{"formula": "BaFe8CoSi4", "sg": "I4/mcm", "xc": "r2SCAN meta-GGA", "modulus of elasticity in shear [GPa]": 64, "modulus of elasticity [GPa]": 156}
{"formula": "AgCuS", "sg": "Cmcm", "xc": "r2SCAN meta-GGA", "modulus of elasticity in shear [GPa]": 16, "modulus of elasticity [GPa]": 45}
{"formula": "YAsTe", "sg": "Pnma", "xc": "r2SCAN+rVV10", "modulus of elasticity in shear [GPa]": 48, "modulus of elasticity [GPa]": 118}
{"formula": "L12 CoNi3", "sg": "Pm-3m", "xc": "r2SCAN meta-GGA", "modulus of elasticity in shear [GPa]": 92, "modulus of elasticity [GPa]": 241}
{"formula": "Hf8Sc6N15", "sg": "I4/m", "xc": "r2SCAN meta-GGA", "modulus of elasticity in shear [GPa]": 176, "modulus of elasticity [GPa]": 425}
{"formula": "Cr2O2(TeO3)", "sg": "P-1", "xc": "r2SCAN meta-GGA", "modulus of elasticity in shear [GPa]": 35, "modulus of elasticity [GPa]": 91}
{"formula": "CuBiOS", "sg": "P4/nmm", "xc": "r2SCAN+D4", "modulus of elasticity in shear [GPa]": 40, "modulus of elasticity [GPa]": 106}
{"formula": "Ba40MoGeBi14O16", "sg": "I4/mmm", "xc": "r2SCAN+rVV10", "modulus of elasticity in shear [GPa]": 15, "modulus of elasticity [GPa]": 41}